Simulation summary

Cl2Cs4I3Tl (space group #1) by optB88-vdW (remark: doubtful: it includes the strain energy of another functional's geometry) -> ΔE_mix vs. I4 Cs4TlCl5 and I4 Cs4TlI5 17.27 meV/atom
ClCs4I4Tl (space group #79) by HSE06 hybrid DFT (remark: doubtful: it includes the strain energy of another functional's geometry) -> ΔE_mix vs. I4 Cs4TlCl5 and I4 Cs4TlI5 1.299 meV/atom